Simulation summary

IrWO5 (space group Amm2)
functional: PBE
density of states within about 0.4 eV of the Fermi level: 0.288 states/eV per atom

Sn3Si5Ge8 (space group Pmm2), vanadium incorporated on the Si sublattice (site 3 of 4), 1 of 10 replaced
functional: LAK
remark: doubtful: the moment doesn't fit the electron count, so bands are partly filled on this k-mesh
net spin moment of the cell: 1.762 μB
largest spin moment on one atom: 1.961 μB